First-principles data

r²SCAN predicts that non-crystalline ITO (In:Sn = 70:30) (remark: a learned potential made the glass) has a static dielectric constant of 15.2.
r²SCAN gives non-crystalline Hf16.4Al11.9Y7Sc5.8O37.1N21.8 (remark: a learned potential made the glass) a static dielectric constant of 18.7.
r²SCAN predicts that amorphous Ti67Si21Hf12 oxide (remark: a learned potential made the glass) has a static dielectric constant of 18.0.
r²SCAN predicts that non-crystalline hafnium tungsten oxide (Hf0.67W0.33O2.33) (remark: a learned potential made the glass) has a static dielectric constant of 14.7.